Computed values

B2GP-PLYP-D3(BJ)//ωB97X-D3(BJ) predicts that the gas-phase dissociation MoEtCl4 → MoCl4 + C2H5 (remark: not checked against measurements) has a bond dissociation energy at 0 K of 1.07 eV.
PBE0-D3(BJ)/SMD//B3LYP-D4 gives the cleavage of the Si–Si bond in the Si cluster model SiH2(SiH3)-SiH3 by aqueous F⁻ (1 further explicit water, etchant at 1 mol/L, associative path) (remark: this method missed its lab check; no saddle was found, so a constrained structure stands in for it; with so few waters the separated reactants lie too high, so the etchant seems too reactive) a ΔG(TS3, Si–O formation) vs. separated reactants at 25 °C of 70.7 kJ/mol.
scalar-relativistic PBE0 predicts that the F–Pt pair (neutral atoms, isolated) (head-on impact, CM-frame energies, lowest electronic state obtained) (remark: not checked against measurements; lacks spin-orbit coupling, which matters here) has a classical turning point at 1 eV of 1.464 Å, a classical turning point at 3 eV of 1.412 Å, a classical turning point at 10 eV of 1.298 Å, a classical turning point at 30 eV of 1.139 Å, a classical turning point at 100 eV of 0.920 Å and a classical turning point at 300 eV of 0.710 Å.
binary-encounter-Bethe (BEB) theory on Hartree-Fock orbitals with an ωB97M-V threshold predicts that gaseous Ge(OMe)4 (name: tetramethoxygermane) (remark: not checked against measurements) has a total electron-impact ionization cross section at 100 eV of 19.6 Å², a total electron-impact ionization cross section at 200 eV of 16.2 Å², a total electron-impact ionization cross section at 500 eV of 9.83 Å² and a total electron-impact ionization cross section at 1000 eV of 6.04 Å².